compound, symmetry, case, experiment, functional, result
TiGeSi(1 1 0) slab, F222, film thickness 6.3 Å, -, DFT-PBEsol, surface energy 1.9 J/m²
Al6Ga(1 0 0) slab, C2/m, film thickness 9.4 Å, -, DFT (LDA), work function 4.1 eV
AlInCu2O4(11-20) slab, P-3m1, film thickness 7.7 Å, -, SevenNet-0 (machine-learned potential), surface energy 0.6 J/m²
Ir3RuO8, Cmmm, "neutral Ru-on-Ir antisite (Ru_Ir) (site 1 of 2), periodic cell with 24 atoms", -, DFT-PBE, mean outward shift of the defect site's first shell of neighbours -0.012 Å; largest shift of a host atom 0.014 Å
ZnCd3SeTe3, R3m, -, -, DFT-r2SCAN, computed widest gap near the Fermi level 0.851 eV; computed gap between filled and empty levels 0.851 eV
ZnPTe3, C2/m, -, -, PET-OMat-S+D3(BJ) (machine-learned potential), volume 28 Å³ per atom
TiN, I4/mmm, -, -, DFT-PBE, "resistivity times mean free path, ρλ (along c) 6.040 10⁻¹⁶ Ω m²"
CuNiCoMo, I-4m2, -, -, EAM (force field), lowest optical phonon at the zone centre (negative if imaginary) 139.4 cm⁻¹
Zn2MgS2Se(1 0 0) slab, I-4m2, film thickness 6.0 Å, -, PBE+D3(BJ), ionization potential 5.8 eV
HfTi2CN2(0 1 0) slab, Immm, film thickness 4.4 Å, -, MACE-MPA-0 (machine-learned potential), surface energy 1.8 J/m²
B4N3P, R-3m, "sheet, 5 layers", -, PET-MAD-S 1.6+D3(BJ) (machine-learned potential), cleavage energy 0.3 J/m²
NiPdGe, P4/nmm, -, "a = 3.595, c = 6.272 Å (PbFCl type, X-ray diffraction), density = 9.74 g/cm³ (PbFCl type, X-ray density, X-ray diffraction)", DFT-PBE, lattice constant a 3.641 Å; lattice constant c 6.297 Å; density 9.459 g/cm³; mean distance to the nearest neighbour 2.420 Å; shortest distance between two atoms 2.387 Å